First-principles data

Formula  Space group  Theory  Result
MnFeN2  I-42d, tetragonal  r2SCAN  average volume per atom 10.8 Å³ per atom
TiRhAs  Pnma  PBE  net spin moment 0.00 Bohr magnetons per atom
ordered Rb0.5Na0.5GaH2  P2_1/m, monoclinic  r2SCAN  average volume per atom 18.8 Å³ per atom
GaVO3  R3c  r²SCAN+U  average volume per atom 10.0 Å³ per atom